Computed values

formula	case	theory	remark	result
Be-Sn codoped zincblende GaN with 16.7% and 16.7% of the cations replaced, respectively	stress-free, one quasi-random Ga32Be8Sn8N48 cell	HSE06 on r2SCAN+rVV10 geometries	not checked against measurements	energy relative to the wurtzite phase -1.4 meV per formula unit
isomerization of the cyclic adsorbate cyclo[CCHCHCHCH]* to ring-opened CHCHCHCCH* on Ru(10-11)	-	rev-vdW-DF2	not checked against measurements	reaction energy (each species adsorbed separately) -0.46 eV